Calculated properties

| compound | symmetry | method | result |
|---|---|---|---|
| C2 N4 Ti1 | Pbcn, no. 60 | r2SCAN+D4 | lowest optical phonon frequency 82 cm^-1; highest zone-centre vibrational frequency including the LO shift 2273 cm^-1; combined spectral width of the hyperbolic regions 519 cm^-1; lowest polar phonon frequency 82 cm^-1 |
| Li2CN2 (lithium cyanamide) | I4/mmm, no. 139 | r2SCAN+rVV10 | lowest optical phonon frequency 290 cm^-1; highest zone-centre vibrational frequency including the LO shift 2217 cm^-1; combined spectral width of the hyperbolic regions 292 cm^-1 |
| Ba1 Br4 Sr1 | Pmc21, no. 26 | r2SCAN+rVV10 | lowest optical phonon frequency 37 cm^-1; highest phonon frequency 182 cm^-1 |
| HgSO4 | Pmn21 | r2SCAN+D4 | lowest optical phonon frequency 42 cm^-1; highest zone-centre vibrational frequency including the LO shift 1192 cm^-1; combined spectral width of the hyperbolic regions 263 cm^-1; lowest polar phonon frequency 42 cm^-1 |
| CsCu3S2 | P-3m1 | r2SCAN+rVV10 | lowest optical phonon frequency 66 cm^-1; highest zone-centre vibrational frequency including the LO shift 442 cm^-1; vibrational frequency of cesium moving in phase with its own copies 61 cm^-1 |
| tetragonal BaO2 | I4/mmm | r2SCAN+rVV10 | lowest optical phonon frequency 179 cm^-1; highest zone-centre vibrational frequency including the LO shift 911 cm^-1; combined spectral width of the hyperbolic regions 26 cm^-1 |
| K2Se5 | Cmcm | r2SCAN+rVV10 | lowest optical phonon frequency 36 cm^-1; highest zone-centre vibrational frequency including the LO shift 258 cm^-1; vibrational frequency of potassium moving in phase with its own copies 112 cm^-1 |
| La1 Ni5 Sb3 | Pnma, no. 62 | r2SCAN | lowest optical phonon frequency 30 cm^-1; ω_max(Γ) without LO-TO splitting 263 cm^-1; vibrational frequency of lanthanum moving in phase with its own copies 113 cm^-1 |
| Pb2 Po1 Se1 | R-3m, no. 166 | r2SCAN+rVV10 | lowest optical phonon frequency 24 cm^-1; highest zone-centre vibrational frequency including the LO shift 132 cm^-1 |
| NaPbP | P63mc | r2SCAN+rVV10 | lowest optical phonon frequency 30 cm^-1; highest zone-centre vibrational frequency including the LO shift 291 cm^-1; vibrational frequency of sodium moving in phase with its own copies 142 cm^-1 |
| Bi2 Pb3 Se6 | R-3m, no. 166 | r2SCAN+rVV10 | lowest optical phonon frequency 22 cm^-1; highest zone-centre vibrational frequency including the LO shift 171 cm^-1 |
| Pb2Os(CN)6 | P-3 | r2SCAN+rVV10 | lowest optical phonon frequency 65 cm^-1; highest zone-centre vibrational frequency including the LO shift 2181 cm^-1; combined spectral width of the hyperbolic regions 90 cm^-1; lowest polar phonon frequency 75 cm^-1 |
| MoO3 (molybdenum trioxide) | Ima2, no. 46 | r2SCAN+rVV10 | lowest optical phonon frequency -32 cm^-1; highest zone-centre vibrational frequency including the LO shift 1028 cm^-1 |
| F6 O2 Ti1 W1 | Amm2, no. 38 | r2SCAN+rVV10 | lowest optical phonon frequency 76 cm^-1; highest zone-centre vibrational frequency including the LO shift 1062 cm^-1; combined spectral width of the hyperbolic regions 772 cm^-1 |
| Ba4 Pd1 Te3 | Im-3m, no. 229 | r2SCAN+rVV10 | lowest optical phonon frequency -27 cm^-1; highest zone-centre vibrational frequency including the LO shift 127 cm^-1 |
| KVBr6 | R-3 | r2SCAN+rVV10 | lowest optical phonon frequency 42 cm^-1; highest zone-centre vibrational frequency including the LO shift 276 cm^-1; vibrational frequency of potassium moving in phase with its own copies 72 cm^-1 |
| As2 K2 Ni1 | Cmcm, no. 63 | r2SCAN+rVV10 | lowest optical phonon frequency 57 cm^-1; highest zone-centre vibrational frequency including the LO shift 337 cm^-1 |
| K2Se3 (potassium triselenide) | Cmc21, no. 36 | r2SCAN+rVV10 | lowest optical phonon frequency 53 cm^-1; highest zone-centre vibrational frequency including the LO shift 252 cm^-1; combined spectral width of the hyperbolic regions 79 cm^-1 |
| NiAs2 | C2/c | r2SCAN+rVV10 | lowest optical phonon frequency 78 cm^-1; highest zone-centre vibrational frequency including the LO shift 329 cm^-1 |
| PdSnS | Pca21 | r2SCAN+rVV10 | lowest optical phonon frequency 86 cm^-1; highest zone-centre vibrational frequency including the LO shift 322 cm^-1 |
| Mo3O9·H2O | Cm | r2SCAN+rVV10 | lowest optical phonon frequency -47 cm^-1; highest zone-centre vibrational frequency including the LO shift 3739 cm^-1 |
| Na2CN2 | C2/m | r2SCAN+rVV10 | lowest optical phonon frequency 138 cm^-1; highest zone-centre vibrational frequency including the LO shift 2152 cm^-1; combined spectral width of the hyperbolic regions 169 cm^-1 |
| Bi2Se3 (bismuth selenide) | Cm, no. 8 | r2SCAN+rVV10 | lowest optical phonon frequency 22 cm^-1; highest zone-centre vibrational frequency including the LO shift 181 cm^-1 |